Task: estimate the LAK result for HfGe2 in Cmcm.
Answer: density of electronic states g(E) within roughly 0.2 eV on either side of the Fermi level 0.269 states/eV per atom

Q: What does r2SCAN meta-GGA give for Mo1 Nb1 S4 in R3m (under 4.5 GPa) (remark: doubtful: the average over energy may be far from the value at the Fermi level itself, and can even change the other way)?
A: The density of electronic states g(E) within roughly 0.2 eV on either side of the Fermi level is 0.412 states/eV per atom.

Q: What does r2SCAN meta-GGA give for Al2 Au2 Cd2 Sr1 in R-3m?
A: The density of electronic states g(E) within roughly 0.2 eV on either side of the Fermi level is 0.378 states/eV per atom.

Q: What does DFT (PBEsol) give for C2 O1 P1 Zr4 in R-3m?
A: The density of electronic states g(E) within roughly 0.2 eV on either side of the Fermi level is 0.336 states/eV per atom.

Task: estimate the WC result for Fe5 Mn1 Pd2 in I4/mmm.
Answer: density of electronic states g(E) within roughly 0.2 eV on either side of the Fermi level 1.167 states/eV per atom, near-E_F spin polarization -39.21 % and maximum spin magnetic moment on a single atom 3.015 μ_B

Task: estimate the mBEEF result for Al1 Nb6 Sb1 in Pm-3.
Answer: density of electronic states g(E) within roughly 0.2 eV on either side of the Fermi level 1.317 states/eV per atom

Q: What does MVS give for Ba3 Ge2 Zn4 in C2/m?
A: The density of electronic states g(E) within roughly 0.2 eV on either side of the Fermi level is 0.551 states/eV per atom.

Q: What does r2SCAN+rVV10+SOC give for Pd1 Sb3 Sr1 in I4mm?
A: The density of electronic states g(E) within roughly 0.2 eV on either side of the Fermi level is 0.382 states/eV per atom.

Task: estimate the r2SCAN meta-GGA result for Lu1 Sb1 Y1 in P4/nmm (cell parameters taken from YScSb).
Answer: density of electronic states g(E) within roughly 0.2 eV on either side of the Fermi level 0.661 states/eV per atom, modulus of rigidity (Hill average) 48.45 GPa, VRH Young's modulus 122.8 GPa, elastic stiffness c11 132.0 GPa, elastic stiffness c12 71.84 GPa and elastic stiffness c13 48.20 GPa

Task: estimate the HSE12 result for Ge4 Lu3 Sc1 in Cm (-2% isotropic strain within the (010) plane) (remark: doubtful: the average over energy may be far from the value at the Fermi level itself, and can even change the other way).
Answer: density of electronic states g(E) within roughly 0.2 eV on either side of the Fermi level 0.354 states/eV per atom

Task: estimate the mTASK result for Ag2 Ge2 Sm1 in I4/mmm (+2% isotropic strain within the (001) plane).
Answer: density of electronic states g(E) within roughly 0.2 eV on either side of the Fermi level 1.274 states/eV per atom, near-E_F spin polarization 80.07 % and maximum spin magnetic moment on a single atom 5.496 μ_B

Q: What does r2SCAN meta-GGA give for PdNi2CuIn2 in Cmmm?
A: The density of electronic states g(E) within roughly 0.2 eV on either side of the Fermi level is 0.653 states/eV per atom.